First-principles data

PBEsol ΔSCF on r²SCAN geometries gives As on In's site in bixbyite In2O3 (Ia-3) (charge +2, on the In site with 6 O at 2.18 Å, atom: O with 1 As at 1.88 Å and 3 In at 2.25 to 2.35 Å, 1.9 Å from the defect) (remark: such values missed their lab check) an O 1s core-level binding energy shift from the defect-free crystal of 1.17 eV.

ωB97X-D3(BJ) predicts that gaseous TaCl2(OH) (name: dichloro(hydroxo)tantalum) (remark: a ground state's spin is unsure) has a ZPE of 0.395 eV, a min. harmonic vib. freq. of 87 cm^-1 and a maximum harmonic wavenumber ν̃_max of 4003 cm^-1.

HSE06 gives the N dopant at the O site of amorphous In-Zn-O with cation ratio In:Zn = 1:2 (at an O site originally bonded to Zn at 1.96 Å, In at 2.22 Å, In at 2.23 Å, In at 2.26 Å) (remark: a learned potential made the glass; not checked against measurements, and a related check on crystals missed; one site in one model) a (+/-) transition level above the valence band of 1.11 eV.

transition-state theory with Eckart tunneling on ωB97M-V//ωB97X-D3(BJ) predicts that the ligand-exchange pathway from Ti(CH3)Cl3 + Si2H6 to TiH(CH3)Cl2 + SiH3SiH2Cl in the gas phase (remark: not checked against measurements) has a log₁₀ reaction probability per collision (100 °C, high-pressure limit) of -21.4, a log₁₀ reaction probability per collision (200 °C, high-pressure limit) of -18.0, a log₁₀ reaction probability per collision (300 °C, high-pressure limit) of -15.8 and a log₁₀ reaction probability per collision (400 °C, high-pressure limit) of -14.2.

RPBE ΔSCF on r²SCAN+rVV10 geometries gives a Cl atom (in Cl3MoO; bonded to Mo, and to Ru of the surface) of the adsorbed product of the step MoOCl4 → MoOCl3* + Cl* on bare Ru(0001) (coverage 0.99 per nm²) (remark: its lab check passed, but had no case like this; the product may have lower forms) a Cl 2p3/2 core-electron binding energy (CEBE) from EF on a scale anchored to one measured line of 198.96 eV.

LDA predicts that anatase TiO2 with 3 Ti replaced by Te in a supercell of 8 formula units (one quasi-random cell, stress-free, space group P1, the ideal anatase cell's axes a ≤ b) (remark: the same calculation in r2SCAN+rVV10 missed its lab check; the anatase cell is partly reconstructed; the cell is polar, so this may be a frozen ferroelectric's response) has a soft-mode frequency along the a axis of 74 cm^-1, a soft phonon frequency for polarization along b of 199 cm^-1, a frequency of the soft mode polarized along c of 74 cm^-1, a fraction of the a-axis ionic permittivity due to the soft mode of 0.07, a Δε_soft/ε_ion along b of 0.09 and a fraction of the c-axis ionic permittivity due to the soft mode of 0.15.

ωB97X-D3(BJ) predicts that the gas-phase oxidative addition of CH3OH to RhCl(PF3)2 to form RhH(CH3O)Cl(PF3)2 has a net charge on the Rh atom in reactant 1 by Hirshfeld partitioning of 0.13 e, a length of the reacting O–H bond in the second reactant of 0.96 Å, a BO_Mayer(O–H) of the reacting bond in reactant 2 of 0.98 and a q(O) (Hirshfeld, second reactant) of -0.26 e.

HSE06-D3(BJ)//r²SCAN+rVV10 with a ωB97M-V cluster correction gives the etch step (*Si)2SiF2 + HCl(g) → (*Si)SiClF2 + *SiH (HCl breaking the Si-Si back bond; once the site has reacted with 1 F2) on Si(100)-(2×1), with one F on each dimer atom (1.18 nm² cell) (remark: r2SCAN+rVV10 missed its lab check on barriers) an energy barrier from the adsorbed reactants to the transition state of 2.06 eV, a saddle-point energy relative to the separated-reactant asymptote of 1.87 eV, an Ea (reverse) of 2.70 eV and an overall forward barrier (maximum energy rise between any two states in reaction order) of 2.06 eV.

r²SCAN+rVV10//rev-vdW-DF2 gives Al(CH3CH(CH2)CH3)Cl2* → Al(CH3CH(CH2)CH3)Cl* + Cl* on the Al-terminated RuAl(100) surface (remark: the same calculation in rev-vdW-DF2 missed its lab check; the top lies below the separated reactants or products) an activation energy from the adsorbed reactant of 0.62 eV and an ETS − E(gas-phase reactant) of -1.83 eV.

ωB97M-V/SMD//B3LYP-D4 predicts that the breaking of the Si-Ge bond in a cluster model of SiGe, SiH3-GeH3, on reaction with OH⁻ in the aqueous phase (3 further explicit waters, etchant at 1 mol/L, associative path) (remark: this method missed its lab check; ωB97M-V's barriers for Ge and SiGe are far above those from measured etch rates) has a ΔG‡ at 25 °C (maximum rise in G from the reactants or any prior minimum) of 52.7 kJ mol⁻¹, a log₁₀(k_TST/s⁻¹) per bond (25 °C, [etchant] = 1 M) of 3.6 and a log10 of the dilute-limit bimolecular TST rate constant per bond in M⁻¹ s⁻¹ at 25 °C of 3.6.

r²SCAN+rVV10//rev-vdW-DF2 predicts that the reaction Ir(EtCp)(CO)2* + O* → Ir(CO)2* + cyclo[C(CH2CH3)(O)CHCHCHCH]* on Ir(111) (remark: the same calculation in rev-vdW-DF2 missed its lab check; the saddle is only one stage's, and another may be higher; a lower path, on which other bonds change too, may exist; a much lower path may exist; DFT didn't follow the whole path) has a reaction barrier referenced to the separately adsorbed reactants of 1.51 eV.

B3LYP-D4/C-PCM gives the B-N hydrolysis step in acidic wet etching of SiBN (modeled by the B(OH)2-NHSiH3 cluster) with aqueous H3O⁺ (3 further explicit waters, etchant at 1 mol/L, associative path) (remark: this method missed its lab check) a rise in G at 25 °C evaluated between the same two points as the ωB97M-V barrier of 48.7 kJ mol⁻¹.

HSE06 ΔSCF on r²SCAN geometries predicts that an In atom (with a share of the trapped electrons; neighbours O at 2.16, 2.16, 2.21 and 2.29 Å; nearest metal Zn at 2.79 Å; 1.71 Å from the defect) at an O vacancy (charge 0; the missing O was bonded to 1 In and 3 Zn; nearest metals Zn at 1.6 Å, In at 1.7 Å, Zn at 1.8 Å, Zn at 2.8 Å and Zn at 3.3 Å) in a-InGaZnO4 (remark: not checked against measurements; a learned potential made the glass; includes a lasting rearrangement of the glass) has an In 3d BE shift vs. mean In BE of the defect-free film of -0.58 eV.

ωB97M-V/SMD//B3LYP-D4 gives the aqueous cleavage of the Ge-Si bond of Ge(SiH3)(OH)2-SiH3 (a cluster model of SiGe) by HF2⁻ (no further explicit waters, etchant at 1 mol/L, associative path) (remark: this method missed its lab check; with so few waters the separated reactants lie too high, so the etchant seems too reactive) a ΔE_elec of the reactant complex vs. separated reactants of -40.6 kJ mol⁻¹, a ΔE_elec of TS1 (Ge-F formation) vs. separated reactants of 1.5 kJ mol⁻¹, an electronic energy of adduct IM1 with respect to the separated reactants of -22.2 kJ mol⁻¹, a TS2 electronic energy (Ge-Si bond breaks, vs. free reactants) of 78.8 kJ mol⁻¹, an electronic energy of IM2 (bond cleaved, new group attached to the centre) with respect to the isolated reactants of 75.9 kJ mol⁻¹ and a ΔE‡ of TS3 for 2 H transfers, measured from the separated reactants of 83.8 kJ mol⁻¹.

r²SCAN+rVV10 gives the reaction MoCl5 → MoCl4* + Cl* at a full inhibitor layer of ethanethiol (bound by EtSH → C2H5S* + ½ H2; 5.9 per nm²) on clean Mo(110) (1.54 nm² cell) (remark: the inhibitors move aside, over an unknown barrier) a min of the two reacting Mo-Cl distances at the TS of 2.48 Å, a longer active Mo-Cl distance in the transition state of 2.70 Å and a reacting Mo–Mo distance in the transition state of 2.86 Å.

r²SCAN+rVV10 gives the reaction O-AlMe2* + H2O + H2O → O-AlMe(OH)* + CH4 + H2O (co-reactant's ligand exchange; following O-H* + AlMe3 → O-AlMe2* + CH4; the grafted Al is bonded to one O and one OH of the surface) on α-cristobalite SiO2(101) with 4.9 single silanols per nm² (1.63 nm² cell) (remark: this method missed its lab check on barriers) a ΔETS with reactants at infinite separation as reference of -0.91 eV, an activation energy of the reverse reaction starting from the adsorbed products of 1.37 eV and an overall barrier height, largest energy difference between any state and a later, higher one, counting desorption of 0.66 eV.